Computed values

Crystal; Space group; Case; Method; Result
PtGe2; Fm-3m; (111) surface, 10.4 Å film; optB88-vdW; surface energy per unit area 0.70 J/m^2
Al3InNPAs2; Pmm2; -; GFN1-xTB (tight binding); formation energy referenced to the Pmm2 phases of In4NPAs2 and Al4NPAs2 -175.3 meV per atom
Mg4IrPtAl2; P-6m2; substitutional manganese on the magnesium site (next to 3 Al, 3 Ir, 4 Mg and 1 Pt), 1 in 16; DFT-PBEsol; "length of lattice vector a 4.330 Å; cell length c 8.522 Å; mean distance between the dopant and its 11 nearest neighbours 2.772 Å; relative variation of the volume per atom -0.733 %"
Hf3Sc3Mn2Ru4; I4/mmm; -; DFT-PBEsol; "electronic density of states near the Fermi level (within about 0.4 eV) 0.724 states/eV per atom; spin polarization around the Fermi energy -50.10 %; highest spin magnetic moment among all atomic sites 1.907 μ_B; formation energy referenced to the P4/mmm phases of Sc3MnRu2 and Hf3MnRu2 -3.644 meV per atom"